Calculated properties

Cd3SeSTe (C222_1); DFT-PBEsol; longitudinal acoustic velocity (polycrystalline average): 3.577 km/s; transverse acoustic velocity vT in polycrystalline form: 1.660 km/s; Debye temperature derived from elastic moduli: 181.7 K
BiZnBr (Cmcm); DFT (LDA); cell volume per atom: 29.6 Å³/atom